First-principles data

| Compound | System | Theory | Remark | Result |
|---|---|---|---|---|
| single Sn adatom on α-cristobalite SiO2(101) with 4.9 single silanols per nm² | unreacted with the surface | rev-vdW-DF2 | the same calculation in r2SCAN+rVV10 missed its lab check; the program warned about an electronic state | binding energy against the free atom (positive if bound) 0.70 eV |
| Ta substituting for W in an isolated 2H-WSe$_{2}$ monolayer biaxially stretched by 2% | - | HSE06 | such sites, shapes and spins missed their lab check | distance from the Ta atom to its nearest neighbour, Se (charge +1) 2.57 Å; Bader charge of the Ta atom (charge +1) 1.70 e; net spin moment (charge 0) 1 μB; distance from the Ta atom to its nearest neighbour, Se (charge 0) 2.55 Å; Bader charge of the Ta atom (charge 0) 1.69 e; net spin moment (charge -1) 0.0 μB |
| gas-phase dissociative ionization e⁻ + ZnH(OEt) → ZnH⁺ + OEt + 2 e⁻ | - | B2GP-PLYP-D3(BJ)//ωB97X-D3(BJ) | not checked against measurements; a structure keeps a stray imaginary mode | thermochemical threshold energy at 0 K 11.62 eV |
| cluster of 4 Rh atoms on the clean rutile TiO$_{2}$(110) surface | unreacted with the surface | rev-vdW-DF2 | the same calculation in r2SCAN+rVV10 missed its lab check; depends on the slab's thickness | energy of the heaped or upright form less the flat-lying form -0.07 eV |
| Ta-site W in amorphous Cu$_{50}$Ta$_{50}$ | mean over sites | PBEsol on r2SCAN geometries | not checked against measurements; a learned potential made the glass; only 2 sites gave a value | substitution energy (against bulk W and bulk Ta) 0.29 eV |
| F⁻ production by DEA to gas-phase CF$_{4}$ with CF$_{3}$ as the neutral fragment | - | PBE0-D3(BJ)//ωB97X-D3(BJ) | not checked against measurements | thermochemical threshold energy at 0 K 2.18 eV |
| baddeleyite-type HfO$_{2}$ | N-for-O substitution, on the O site with 3 Hf neighbours at a mean 2.08 Å, net spin 1 μB at charge +4 and 0 μB at charge +3, in a metastable form at charge +4 | HSE06 | it has rearranged away from the named sites; one charge is never the lowest (negative U); such barriers missed their lab check, and real ones can be far lower | classical capture barrier from the configuration-coordinate curves (electron capture at charge +4) 2.32 eV; Marcus capture barrier (electron capture at charge +4) 1.82 eV |
| gas-phase reaction Hf(OMe)4 + H2S → Hf(OMe)3(SH) + MeOH | - | ωB97M(2)//PBE0-D3(BJ) | not checked against measurements | reaction enthalpy at 298 K 32.9 kJ/mol |
| cubic perovskite SrTiO$_{3}$ | Cu interstitial, in the growth that favours it most, with chemical potentials relative to the elements of 0 eV for Cu | r2SCAN with HSE06 band edges | a lower state may be missing; not checked against measurements | formation energy with Fermi level at valence band top (charge +3) -2.24 eV; formation energy with Fermi level at valence band top (charge +2) -1.00 eV; formation energy with Fermi level at valence band top (charge +1) 1.28 eV; formation energy with Fermi level in mid gap 2.33 eV |
| H-terminated Si(110) except at the reaction site | reaction SiH3* → SiH* + H2(g) (elimination from an adsorbed fragment; the group's H leaves with one of its own H atoms) at two bonded surface atoms (Ge-SiH3 and Ge-H), 1.25 nm² cell | r2SCAN+rVV10 | - | zero-point correction to the activation barrier -0.11 eV; zero-point correction to the reaction energy (to the separated products) -0.18 eV |
| gas-phase dissociation C6H5I⁺ → C6H4I (SMILES Ic1[c]cccc1) + H⁺ | parent molecule: iodobenzene | ωB97M-V//ωB97X-D3(BJ) | not checked against measurements | dissociation energy at 0 K 9.66 eV |
| the reactant complex of the gas-phase reaction Si(CH3)2(N(CH3)2)2 + cyclo[OSiH2OSiH2] → Si(CH3)2(N(CH3)2)(OSiH2OSiH2N(CH3)2) | singlet; second reactant: a molecular model of a siloxane ring of two Si; surface modeled: silica | PBE0-D3(BJ)//ωB97X-D3(BJ) | not checked against measurements | enthalpy at 298 K relative to the separated reactants -54.7 kJ/mol |
| amorphous Al2O3 with 7.2 OH per nm² | reaction [C5H9O2]* + MoCl5 → Cl* + [C5H9O2]MoCl4 at a full inhibitor layer of pivalic acid (bound by tBuCOOH + OH* → C5H9O2* + H2O; 3.6 per nm²), less one molecule per cell,, 1.11 nm² cell | optB88-vdW//r2SCAN+rVV10 | not checked against measurements; from a constrained structure, not a true saddle; one patch of a glass that a learned potential made; the slab has a lower form | transition-state energy (relative to the separated reactants) 0.06 eV; activation barrier (from the adsorbed state) 1.08 eV |
| the aqueous equilibrium HSO4⁻ ⇌ SO4²⁻ + H⁺ | ligand, in any protonation state: sulfate | ωB97M-V/SMD//B3LYP-D4 with no outer waters and a literature proton hydration energy | this method missed its lab check; the method's mean absolute error on like measurements is 3.0 log units | pKa at 25 °C 6.0; standard Gibbs energy of reaction at 25 °C 34.2 kJ/mol |
| (010)-oriented 180° domain boundary in polar orthorhombic ZrO$_{2}$, space group Pca2_1 | with the tetragonal pattern kept and the polar layers shifted by half a cell, at +1% biaxial strain across the polar axis | HSE06 on r2SCAN+rVV10 geometries | not checked against measurements | wall energy 213.2 mJ/m²; barrier for the whole wall to move one step (with oxygen staying in its cation tetrahedron) 59.4 mJ/m² |
| AlN(10-10), with one NH2 on each top Al and one H on each top N, after adsorbing 1.1 HCl per nm² | reaction HCl(g) → HCl(surface, split or whole), 0.93 nm² cell | r2SCAN+rVV10 | not checked against measurements | mean reaction energy (from zero up to this coverage) -1.59 eV |